Simulation summary

Cs2InBiF6 [Fm-3m] was studied in SCAN, where its effective mass of electrons equals 0.38 mₑ.
gray selenium (+3% biaxial strain in the (0001) plane, other dimensions held) was studied in LAK, where its effective mass of electrons equals 0.29 mₑ.
AlGa4In3Se8 [P3m1] (+2% uniaxial strain along [1-100]) was studied in PBE+D3(BJ), where its effective mass of electrons equals 0.09 mₑ.
MoS2Se2W [Pm] (+1% biaxial strain in the (001) plane) was studied in PBE+D3(BJ) (remark: doubtful), where its effective mass of electrons equals 0.57 mₑ.
Within DFT (PBEsol), Ge2N8SiZr3 [Pm] is found to have an effective mass of electrons of 0.57 mₑ.
Within DFT (PBE), CdSe6Si2Zn [R3] is found to have an effective mass of electrons of 0.09 mₑ.
Rb4Si2GeCS2 [Cm] was studied in GLLB-SC, where its effective mass of electrons equals 0.80 mₑ.
BaCaO6Ti2 [I-42m] (on the lattice of SrCaTi2O6) was studied in MS2, where its effective mass of electrons equals 1.29 mₑ.